With PBEsol, we obtain for PbCdSnTe₂Se (Cm) a formation enthalpy of -0.34 eV/atom.
With LDA, we obtain for ordered CoGe₀.₅Si₀.₅ (P2₁) a formation enthalpy of -0.53 eV/atom.
With PET-OMat-S (machine-learned potential), we obtain for Janus SnSSe (P3m1) (remark: doubtful: it includes the strain energy of another functional's geometry) a formation enthalpy of -0.33 eV/atom.
With r2SCAN, we obtain for Sc₃Hf₃FeTe₂ (Amm2) (remark: doubtful: it includes the strain energy of another functional's geometry) a formation enthalpy of -0.53 eV/atom.
Calculations on a two-dimensional (2D) nanosheet of TiSnSe₄ (P2/m) (1 layer) with PBE+D3(BJ) yield a formation enthalpy of -0.58 eV/atom.
Calculations on phenacite-type Ge₃N₄ with PBE+D3 (remark: doubtful: it includes the strain energy of another functional's geometry) yield a formation enthalpy of -0.11 eV/atom. In experiments on Ge3N4 (phase not stated), the formation enthalpy is -15.1 kcal/mol (298 K).
Calculations on VSnO4 (I41md) with PBE yield a formation enthalpy of -1.94 eV/atom.
Calculations on B2 LiAg with PBE yield a formation enthalpy of -0.23 eV/atom.
With PBEsol, we obtain for calcite-type SrCO₃ a formation enthalpy of -2.34 eV/atom. Experiment gives SrCO3 (Pnma) a formation enthalpy of -1220.1 kJ/mol (298 K).
Calculations on ordered WReS₃.₅Se₀.₅ (Pm) with optB88-vdW (remark: doubtful: it includes the strain energy of another functional's geometry) yield a formation enthalpy of -0.69 eV/atom.
With PBE, we obtain for ordered CsAuI₁.₅Br₁.₅ (Fmm2) a formation enthalpy of -0.93 eV/atom.
With PET-OMAD-S (machine-learned potential), we obtain for a two-dimensional (2D) nanosheet of TaSe₂ (P6₃/mmc) (1 layer) (remark: doubtful: it includes the strain energy of another functional's geometry) a formation enthalpy of -0.82 eV/atom.
Calculations on half-Heusler TiPtGe (F-43m) with PBEsol yield a formation enthalpy of -0.90 eV/atom.
With PBEsol+D3(BJ), we obtain for a two-dimensional (2D) nanosheet of CdCl₂ (R3̄m) (1 layer) a formation enthalpy of -1.10 eV/atom.
With SevenNet-l3i5 (machine-learned potential), we obtain for GdY2Fe9 (R3m) a formation enthalpy of -0.12 eV/atom.
Calculations on ordered In₀.₅Ga₀.₅Se₀.₅Te₀.₅ (R3m) with PBE+D3(BJ) yield a formation enthalpy of -0.34 eV/atom.
With LDA, we obtain for Sc₄AlInN₆ (Pm) a formation enthalpy of -1.98 eV/atom.
With r2SCAN+rVV10, we obtain for a two-dimensional (2D) nanosheet of 3R-MoSe₂ (1 layer) (remark: doubtful: it includes the strain energy of another functional's geometry) a formation enthalpy of -0.68 eV/atom.
Calculations on Ag₃AsO₄ (P4̄3n) with PBEsol yield a formation enthalpy of -0.60 eV/atom. As measured, it has a formation enthalpy of -634 kJ/mol (cubic, 298 K).
Calculations on Zr₅AuSn₃ (P6₃/mcm) with PBE yield a formation enthalpy of -0.60 eV/atom.
With LDA, we obtain for ScAlO₃ (R3c) (remark: doubtful: it includes the strain energy of another functional's geometry) a formation enthalpy of -3.62 eV/atom.
Calculations on a two-dimensional (2D) nanosheet of Mo₃Te₂Se₄ with PW91 (remark: doubtful: it includes the strain energy of another functional's geometry) yield a formation enthalpy of -0.53 eV/atom.
Calculations on YSc₂In₃N₆ (C2/m) with PBE (remark: doubtful: it includes the strain energy of another functional's geometry) yield a formation enthalpy of -0.78 eV/atom.
With PBE+D3, we obtain for MgZn₅O₆ (Cm) a formation enthalpy of -1.65 eV/atom.
Calculations on AuGa (Pnma) with PET-OMAD-S (machine-learned potential) yield a formation enthalpy of -0.25 eV/atom.
Calculations on RhCo (P6₃/mmc) with PBEsol yield a formation enthalpy of 0.09 eV/atom.
Calculations on pyrite-type PtBi₂ with optB86b-vdW (remark: doubtful: it includes the strain energy of another functional's geometry) yield a formation enthalpy of -0.22 eV/atom.
Calculations on a two-dimensional (2D) nanosheet of In₅GaSe₆ with PBEsol yield a formation enthalpy of -0.48 eV/atom.
Calculations on GaAlN2 (P3m1) with LDA (remark: doubtful: it includes the strain energy of another functional's geometry) yield a formation enthalpy of -1.26 eV/atom.
With PBEsol, we obtain for BaGa₄Se₇ (Pc) a formation enthalpy of -0.86 eV/atom.
Calculations on HfVS₄ (P2/m) with PBE+D3(BJ) yield a formation enthalpy of -1.27 eV/atom.
With PBE, we obtain for LaCoAl₄ (Pmma) (remark: doubtful: it includes the strain energy of another functional's geometry) a formation enthalpy of -0.52 eV/atom.